First-principles data

alpha-AlF3 in R-3c, interstitial Ti / r²SCAN with HSE06 band edges (remark: a lower state may be missing; the guest may have taken a host atom's site; less sure for a partly filled d or f shell; an unsure finite-size correction; the carriers may be the host's own; a charge may not be stable; the host's gap may be too narrow) / transition level above valence band (+4/+3): 1.59 eV / transition level below conduction band (+4/+3): 8.92 eV
monoclinic HfO2 in P21/c, vacancy of O, on the O site with 4 Hf neighbours at a mean 2.20 Å, net spin 0 μB at charge 0 and 1 μB at charge -1 / DFT (r2SCAN) (remark: from an extrapolated curve; such barriers missed their lab check, and real ones can be far lower) / classical capture barrier from the configuration-coordinate curves (electron capture at charge 0): 0.11 eV / Marcus capture barrier (electron capture at charge 0): 0.12 eV
amorphous-phase InGaZnO4, O atom (bonded to 1 In, 2 Ga and 1 Zn; 2.70 Å from the defect) at an O vacancy (charge 0; the missing O was bonded to 1 In, 1 Ga and 1 Zn; nearest metals Zn at 1.6 Å, Ga at 1.9 Å, In at 1.9 Å, Ga at 2.6 Å and Ga at 3.0 Å) / DFT (r2SCAN) (remark: such values missed their lab check; a learned potential made the glass) / quadrupole coupling C_Q of ¹⁷O: -3.82 MHz / field-gradient asymmetry η: 0.36
PdAl in P2_13, no. 198, antisite mixing between the sublattices, long-range order parameter S = 0.75, with 1 fully ordered and 0 fully disordered / r²SCAN on PBEsol geometries / density of states at the Fermi level: 0.28 states/(eV atom) / energy above the perfect crystal: 0.174 eV/atom
Al(CH3CH(CH2)CH3)I* → AlI* + CH3CH(CH2)CH3* on the Al-terminated Al3Ta(110) surface / rev-vdW-DF2 / Al-C distance in the transition state (breaking bond): 2.80 Å / magnitude of the transition state's imaginary frequency (rigid slab): 55 cm-1 / net Bader charge on the adsorbate in the transition state: -0.68 e / zero-point correction to the forward barrier: -0.02 eV
ScAl in Pm-3m, no. 221, O interstitial defect / DFT (r2SCAN) (remark: not checked against measurements) / formation energy relative to that of O's most stable site (extreme Sc-rich limit, where a native defect costs no energy): 0.10 eV / formation energy relative to that of O's most stable site (extreme Al-rich limit, where a native defect costs no energy): 0.00 eV / formation energy relative to that of O's most stable site (chemical potentials midway between their two extremes): 0.00 eV
rutile TiO2 with 1 Si for Ti in 16 formula units, stress-free, space group Fmmm, the ideal rutile cell's axes a ≤ b / DFT (LDA) (remark: not checked against measurements; functionals disagree on whether it's polar; undoped rutile TiO2 comes out much too soft; includes local shifts around the defects) / ionic polarization from formal charges: 0.0 μC/cm²
bare Cu(111) surface, reaction Et2S → C4H9S* + H* (by C-H scission; Et2S = diethyl sulfide), supercell area of 0.88 nm² / r²SCAN+rVV10 (remark: not checked against measurements) / reaction energy (from the separated reactants to the adsorbed products, with the surface annealed): -0.70 eV
a-In–Ga–Zn–O with cation ratio In:Ga:Zn = 3:1:2, Zn atom (bonded to 4 O at 1.92 to 2.00 Å), defect-free, melt-quenched sample 4 / LAK on r²SCAN geometries (remark: such values missed their lab check; a learned potential made the glass) / quadrupole coupling C_Q of ⁶⁷Zn: 13.0 MHz
dissociative electron attachment to gas-phase IrO4 yielding O⁻ and IrO3 / CCSD(T)//ωB97X-D3(BJ) (remark: not checked against measurements; some of this molecule's thresholds have a large triples correction; spin-contaminated) / thermochemical threshold energy at 0 K: 1.23 eV
bare Mo(110), inhibitor layer of pyridine (bound by pyridine → C5H4N* + ½ H2), 1.54 nm² cell / optB88-vdW//r²SCAN+rVV10 (remark: r2SCAN+rVV10 missed its lab check on layers' densities and losses) / saturation coverage (until sites run out or further molecules gain over 2.0 eV less than the first): 4.6 molecules per nm²
cyclo[C(CH3)(SiH3)CHCHCHCH] adsorbed on Si-terminated PtSi(011) (axes b < a < c) / rev-vdW-DF2 (remark: this method missed its lab check on binding energies) / harmonic free energy of adsorption at 10 Pa (200 °C): -0.37 eV / harmonic free energy of adsorption at 10 Pa (300 °C): -0.07 eV / harmonic free energy of adsorption at 10 Pa (400 °C): 0.22 eV
the gas-phase dissociation GeCl3(dmae) → GeCl3 + dmae, dmae: 2-dimethylaminoethoxo / ωB97M-V//ωB97X-D3(BJ) (remark: not checked against measurements) / bond dissociation energy at 0 K: 3.77 eV
2H-MoTe2 in P6_3/mmc, no. 194, Y replacing Mo / hybrid DFT (HSE06) / distance from the Y atom to its nearest neighbour, Te (charge 0): 2.91 Å / displacement of the Y atom from the lattice site (charge 0): 0.01 Å / distance from the Y atom to its nearest neighbour, Te (charge -1): 2.91 Å / displacement of the Y atom from the lattice site (charge -1): 0.05 Å / distance from the Y atom to its nearest neighbour, Te (charge -2): 2.90 Å / displacement of the Y atom from the lattice site (charge -2): 0.05 Å
reaction [CoF2(H2O)4]⁺(aq) ⇌ [CoF2(OH)(H2O)3](aq) + H⁺(aq) / r²SCAN-D4/SMD//B3LYP-D4 with 12 explicit outer waters (remark: the same calculation in ωB97M-V/SMD missed its lab check; the method's mean absolute error on like measurements is 2.6 log units) / pKa at 25 °C: 1.4
the CsCl-type RhAl(110) / 4 atomic planes of rock-salt TiN(001) / CsCl-type RhAl(110) junction, listed from the bottom up, matched at 7:10:7 surface cells, strained by up to 1%, each crystal's close-packed rows turned from the last one's by 9° then 9° / DFT (r2SCAN) (remark: an idealized interface) / net Bader charge per area of the lower RhAl: -0.9 e/nm² / net Bader charge per area of the TiN: 1.7 e/nm² / net Bader charge per area of the upper RhAl: -0.9 e/nm²